r2SCAN predicts that NiRuGeSi (Pmn2$_1$) (under uniaxial strain of -1% in the [100] direction) has a longest distance from Ge to its first shell of neighbours of 2.707 Å and a mean transverse strain of 0.258 %.
PBEsol predicts that IrNi3Ge2Si2 (Pm) (+1.5% biaxial strain in the (100) plane) has a longest distance from Ge to its first shell of neighbours of 2.803 Å and a strain normal to the (100) plane of -1.413 %.
PBEsol gives ruthenium cobalt nickel germanide (RuCoNi2Ge4) (No. 6) (under biaxial strain of +3% in the (001) plane) a longest distance from Ge to its first shell of neighbours of 2.868 Å and a strain normal to the (001) plane of -2.006 %.
PBEsol predicts that MgGeO$_2$ (Amm2) (pressurized to 15 GPa) has a longest distance from Ge to its first shell of neighbours of 2.111 Å and a change in volume of -11.71 %.